1. NiTe2 (Pa-3), neutral Ni vacancy, 24-atom cell, Te-rich: r²SCAN (remark: doubtful: it includes the strain energy of another functional's geometry) ΔEf 0.23 eV
2. monoclinic lithium niobium oxide (LiNbO3) (C2/m): GGA-PBE cell length a 5.084 Å, unit cell dimension b 9.750 Å, lattice parameter c 5.143 Å, ρ_calc 3.910 g cm⁻³, average nearest-neighbor distance ⟨dNN⟩ 1.973 Å, lattice parameter β (conventional cell) 99.84 degrees [experiment: LiNbO3 (R3c): density = 4.64 g/cm³ (298 K)]
3. tetragonal thorium oxide (ThO2) (I4/mmm), substitutional fluorine impurity at the oxygen site (F(O)), -2% (001) epitaxial strain, dopant fraction 1/16: GGA-PBEsol net magnetic moment of the simulation cell (spin only) 1 μB, largest atomic spin magnetic moment 0.039 μB
4. NbWMo (P3m1): GGA-PBE DOS within ~0.4 eV of EF 0.514 states/eV per atom
5. ZrN, (10-10) film, about 8 Å thick, with As for the outermost N: r²SCAN DOS within ~0.2 eV of EF 0.398 states/eV per atom
6. tetragonal LaSi2NbO8 (I-4m2), (100)-oriented surface, 10.3 Å thick: GGA-PBEsol CBM depth below vacuum 4.45 eV
7. ZrTiO4 (P21), (001) surface, 5.1 Å film: GGA-PBE IP 4.50 eV
8. orthorhombic Pt2GeSi (Pmn2_1): GGA-PBEsol atomic volume 15.5 Å³/atom
9. cubic aluminum indium phosphide (AlIn3P4) (P-43m), neutral indium-on-phosphorus antisite (In(P)), 32-site supercell: HSE06 computed E_gap (HOMO-LUMO) 0.230 eV, net magnetic moment of the simulation cell (spin only) 2 μB, largest atomic spin magnetic moment 0.143 μB
10. TiGeSi (C2/c): GGA-PBE cell length a 4.933 Å, unit cell dimension b 8.467 Å, lattice parameter c 4.995 Å, ρ_calc 5.431 g cm⁻³, average nearest-neighbor distance ⟨dNN⟩ 2.588 Å, lattice parameter β (conventional cell) 119.4 degrees
11. monoclinic RuCoNi intermetallic (P2_1/m): vdW-DF DOS within ~0.2 eV of EF 1.462 states/eV per atom, spin polarization near the Fermi level -15.75 %, largest atomic spin magnetic moment 0.996 μB
12. trigonal Pt2Se3Te (P3m1), 2D sheet, 2-layer slab: PBE+D3(BJ) DOS within ~0.2 eV of EF 0.265 states/eV per atom